DFT results

formula	system	functional	remark	mean initial-state O 1s binding-energy shift (relative to the same atoms without the defect) [eV]
amorphous InGaZnO4 of low density (5.24 g/cm³)	10 non-hydroxyl O atoms (those within 4 Å of the defect) at interstitial H (charge -1; as a hydroxyl; nearest metals Ga at 2.4 Å, Zn at 2.5 Å, Ga at 2.6 Å, Zn at 2.6 Å and Zn at 3.0 Å)	r2SCAN meta-GGA	not checked against measurements; a learned potential made the glass; metals trap two of the electrons, and in HSE06 such forms are almost never as stable as charge +1; includes a lasting rearrangement of the glass; without the cell's charged background, about 0.2 eV higher per unit of positive charge	0.06